We ran LAK on r²SCAN geometries on an In atom (bonded to 6 O; 3.12 Å from the defect) at interstitial H (charge -1; as H on metal; nearest metals In at 1.9 Å, In at 2.0 Å, In at 2.8 Å, In at 3.1 Å and In at 3.4 Å) in amorphous InGaZnO_x (In/Ga/Zn molar ratio 2/2/1) (remark: such values missed their lab check, which had only other elements; a learned potential made the glass; usually not the lowest form at this charge; the sign means little, as η is near 1) and found that its quadrupole coupling C_Q of ¹¹⁵In is -149 MHz. We ran harmonic transition-state theory on optB88-vdW//rev-vdW-DF2 on the elementary step SiIOH* → SiOH* + I* on Si-terminated MoSi2(10-11) (hexagonal phase) (remark: the same calculation in rev-vdW-DF2 missed its lab check on barriers; the surface itself rearranges; the saddle has no imaginary mode on a rigid slab; the barrier may be too low, as DFT didn't follow the whole path) and found that its log10 of the backward rate constant in s⁻¹ (300 °C, per site at unit coverages) is 5.8. When the reaction Mg(C5H5)2(g) + H* → MgC5H5* + C5H6(g) (exchange with a surface group; the molecule's C atom bonds to the surface group's H atom, and the rest of the molecule stays on the surface) at a surface N atom on Al0.25Ga0.75N(000-1) with adsorbed H (H on three top atoms in four, 1.04 nm² cell) is calculated with r²SCAN+rVV10 (remark: not checked against measurements; one random arrangement of the alloy), the adsorption energy before reaction (negative if bound) is -0.80 eV, the reaction energy (from the separated reactants to the separated products) is 0.01 eV and the reaction energy (from the separated reactants to the adsorbed products, before desorption) is 0.36 eV. We ran r²SCAN+rVV10 on wurtzite ZnO co-doped with Li (4.17% of cation sites) and In (4.17% of cation sites) (stress-free, one quasi-random Zn44Li2In2O48 cell, single domain) (remark: not checked against measurements) and found that its piezoelectric constant e33 is 1.41 C/m², its piezoelectric constant e31 is -0.69 C/m², its piezoelectric constant e15 is -0.54 C/m² and its piezoelectric constant e31,f of a clamped film is -1.46 C/m². We ran a mean-field microkinetic model on optB88-vdW//rev-vdW-DF2 (worse than guessing on published processes) on thermal ALD of CoAl on Al/Co-terminated CoAl(110) from Co(CH2CHCH2)(CO)3, then Al(CH3)3 (doses: 10 Pa for 2 s then 100 Pa for 10 s, with 5 s purges) (remark: this model missed its lab check; growth from the precursor alone may be false; the model has no sink for the precursor's carbon, so any that stays limits growth; unlimited, CVD-like growth from an endless supply of gas, off the film's composition, with solid C favoured; the co-reactant alone keeps depositing its own metal) and found that its net Al growth per cycle (400 °C) is 16 atoms/nm² and its net Co growth per cycle (400 °C) is 2.4 atoms/nm². When CHCHC* → CHC* + CH* on Mo(110) is calculated with r²SCAN+rVV10//rev-vdW-DF2 (remark: not checked against measurements), the reaction energy (each species adsorbed separately) is -1.03 eV. When Sb in place of one Si atom 4.5 Å below the Si-terminated IrSi(011) surface (axes b < a < c) is calculated with rev-vdW-DF2 (remark: a whole plane shifted sideways, so it may depend on the slab's size), the height of Sb above the clean surface's top atoms is -4.45 Å, the displacement of Sb from the lattice site is 0.38 Å, the distance from Sb to the nearest Ir is 2.56 Å, the distance from Sb to the nearest Si is 2.91 Å, the Bader charge of Sb is 0.80 e and the largest displacement of a host atom is 0.55 Å. We ran ωB97X-D3(BJ) on gaseous MgCl(NH2) (name: amidochloromagnesium) and found that its zero-point energy is 0.690 eV, its lowest harmonic wavenumber is 121 cm-1 and its highest harmonic wavenumber is 3672 cm-1. We ran CCSD(T)//ωB97X-D3(BJ) on the reaction CF3CH=CF2(g) + e⁻ → CF2CHCF2⁺(g) + F(g) + 2e⁻ (parent molecule: 1,1,3,3,3-pentafluoropropene) and found that its thermochemical threshold energy at 0 K is 12.55 eV. We ran HSE06 ΔSCF on r²SCAN geometries on an O atom (of a hydroxyl; neighbours In at 2.19 Å (which has 5 O), In at 2.30 Å (6 O); H at 0.970 Å; 0.97 Å from the defect) at interstitial H (charge -1; as a hydroxyl; nearest metals In at 2.5 Å, In at 2.7 Å, Ga at 2.9 Å, In at 3.0 Å and Ga at 3.0 Å) in amorphous InGaZnO4 of low density (5.53 g/cm³) (remark: a learned potential made the glass; it may ionize in a larger cell; metals trap two of the electrons, and in HSE06 such forms are almost never as stable as charge +1; without the cell's charged background, about 0.2 eV higher per unit of positive charge) and found that its core-level O 1s binding-energy shift (relative to its element's mean in the defect-free film) is 0.49 eV. When AlCpCl2 adsorbed on Al/Rh-terminated RhAl(110) is calculated with detailed balance with unit sticking on RPBE//rev-vdW-DF2 (remark: the same calculation in rev-vdW-DF2 missed its lab check on binding energies), the log10 of the desorption rate constant in s⁻¹ (200 °C) is 9.7, the log10 of the desorption rate constant in s⁻¹ (300 °C) is 11.3 and the log10 of the desorption rate constant in s⁻¹ (400 °C) is 12.4. When the gas-phase reaction Zn(OSiMe3)2 → Zn(OSiMe3) + OSiMe3 is calculated with r²SCAN-D4//PBE0-D3(BJ) (remark: not checked against measurements), the bond dissociation enthalpy at 298 K is 410.1 kJ/mol. We ran r²SCAN+rVV10 on Ru(0001)-supported Pt4 cluster (lowest heaped or upright form) and found that its shortest Pt-Pt distance within the cluster is 2.56 Å, its shortest distance to a surface Ru atom is 2.54 Å, its net Bader charge on the cluster is -0.99 e, its net Hirshfeld spin moment on the cluster is 0.0 μB and its adhesion energy against the free cluster frozen in this shape (positive if bound) is 11.81 eV. When the etch step (*N)3Si(NH2) + H2O(g) → (*N)3Si(OH) + NH3(g) (H2O replacing NH2) on amorphous Si3N4 functionalized with NH2 (4.3/nm²) and NH (4.3/nm²) (at the Si that starts bonded to N at 1.73, N at 1.73, N at 1.79 and N at 1.79 Å, whose 1.73 Å bond breaks, 1.16 nm² cell) is calculated with rev-vdW-DF2//r²SCAN+rVV10 (remark: r2SCAN+rVV10 missed its lab check on barriers; its edge-sharing tetrahedra may be unusually reactive; one patch of a glass that a learned potential made; one site of one small amorphous model; the surface is metastable, as it has a lower form), the activation barrier (from the adsorbed state) is 1.28 eV, the transition-state energy (relative to the separated reactants) is 0.56 eV and the reverse barrier (from the adsorbed products) is 1.40 eV. When pseudomorphic Cu on Ir(111) is calculated with r²SCAN+rVV10 (remark: this method missed its lab check on wetting), the energy per atom to add monolayer 1 from the unstrained bulk metal (negative if it wets) is -0.19 eV, the energy per atom to add monolayer 2 from the unstrained bulk metal is -0.01 eV, the energy per atom to add monolayer 3 from the unstrained bulk metal is 0.08 eV, the change in surface energy from the first monolayer, against the bulk metal is -0.47 J/m², the binding energy per atom of the first monolayer against free atoms (positive if bound) is 4.32 eV and the energy per atom to bury the first monolayer under the substrate's top layer is 0.33 eV. We ran scalar-relativistic MP2 on an isolated pair of neutral Na and Ni atoms (lowest electronic state found, relative to the separate atoms) (remark: not checked against measurements) and found that its interaction energy (1.8 Å apart) is 0.637 eV, its interaction energy (2 Å apart) is -0.554 eV and its interaction energy (2.2 Å apart) is -1.122 eV. We ran HSE06 on r²SCAN+rVV10 geometries on polar orthorhombic (Pca21) ZrO2 with Ce on 6.25% of the cation sites ((111) film at -1% biaxial strain, one quasi-random Zr30Ce2O64 cell, uniform polarization reversal with the polar and spacer layers swapping roles) and found that its computed band gap (at the transition state) is 4.2 eV. When Zn-doped zincblende Al0.75Sc0.25N (6.25% cation substitution) with charge-compensating vacancies on 2.08% of the N sites (stress-free, one quasi-random Al33Sc12Zn3N47 cell) is calculated with PBEsol (remark: not checked against measurements), the lattice constant a is 4.502 Å. We ran PBEsol on r²SCAN geometries on the recoil ejection of O from the surface of fluorinated α-Al2O3(0001), with 15.3 bridging F per nm² (kick along the outward normal to the O atom, which has 4 O-Al bonds to the surface and lies 2.07 Å below the highest atom, 1.37 nm² cell at 0 K) (remark: not checked against measurements) and found that its frozen-atom removal energy (to take neutral O far away with every atom frozen) is 10.42 eV. When cyclo[CH2CH2CH2CH2CH2CH2CH2CH] adsorbed on Rh(211) is calculated with r²SCAN+rVV10//rev-vdW-DF2 (remark: the same calculation in rev-vdW-DF2 missed its lab check; the slab's lower magnetic state isn't used), the formation energy (against CH4(g) and H2(g)) is 5.34 eV. We ran r²SCAN+rVV10 on a thin-film AlN(0001) capacitor (wurtzite phase, NiO2-terminated LaNiO3(001) electrodes, short-circuited) (8 cation planes thick, cubic perovskite LaNiO3 strained to fit the film, single domain, planes counted from the interface that the polarization points away from) (remark: not checked against measurements; an electrode reconstructed; an interface reacted) and found that its mean cation Bader charge in cation plane 7 is 2.40 e and its mean cation Bader charge in cation plane 8 is 2.41 e. When the gas-phase reaction WF4 + SiH4 → WHF3 + SiH3F is calculated with ωB97M-V//PBE0-D3(BJ) (remark: not checked against measurements), the reaction enthalpy at 298 K is -2.0 kJ/mol, the Gibbs energy of reaction at 298 K and 1 bar is -14 kJ/mol, the Gibbs energy of reaction at 500 K and 1 bar is -23 kJ/mol and the Gibbs energy of reaction at 700 K and 1 bar is -31 kJ/mol. We ran LAK on NbS3-HP (r2SCAN structure, axes b < a < c) (remark: without dispersion, so weakly bound layers or chains may lie too far apart) and found that its mean Fermi velocity is 4.82 ×10⁵ m/s. We ran optB88-vdW//rev-vdW-DF2 on the reaction SiCl2CH3* → SiClCH3* + Cl* on Si-terminated C49-TiSi2(021) (axes a < c < b) (remark: the same calculation in rev-vdW-DF2 missed its lab check; the saddle is mainly another motion than the bond's breaking) and found that its activation barrier from the adsorbed reactant is 0.53 eV.